Simulation summary

Formula & Symmetry & System & Theory & Result \\
\hline
Sc$_{4}$PdNi$_{2}$Cu & R-3m & - & OFR2 & density of states within about 0.4 eV of the Fermi level 0.683 states/eV per atom \\
BaCu$_{2}$P$_{4}$ & Fddd & arsenic incorporated on the phosphorus sublattice, 1 in 24 & WC & density of states within about 0.4 eV of the Fermi level 0.180 states/eV per atom \\
CmPt$_{2}$ & Fd-3m & - & r²SCAN & density of states within about 0.4 eV of the Fermi level 0.495 states/eV per atom; spin polarisation near the Fermi level 4.58 %; largest spin moment on one atom 6.596 μB \\
Ni$_{7}$Sn & Fm-3m & neutral nitrogen at an interstitial site, 32-atom cell & LDA & density of states within about 0.4 eV of the Fermi level 1.382 states/eV per atom; spin polarisation near the Fermi level -19.40 %; net spin moment of the cell 5.439 μB; largest spin moment on one atom 0.449 μB \\
HfIn$_{7}$Bi$_{8}$ & C2 & far pair & r²SCAN & density of states within about 0.4 eV of the Fermi level 0.445 states/eV per atom \\
TiRh$_{2}$Ni & P4/mmm & - & LDA & density of states within about 0.4 eV of the Fermi level 0.921 states/eV per atom \\
Ru3CoAgAl5 & Cm & - & HSE06 & density of states within about 0.4 eV of the Fermi level 0.221 states/eV per atom; spin polarisation near the Fermi level -1.63 %; largest spin moment on one atom 2.472 μB \\
LaRu2GeN & Cmcm & neutral Ru vacancy, 30-atom cell & HSE06 & density of states within about 0.4 eV of the Fermi level 0.359 states/eV per atom \\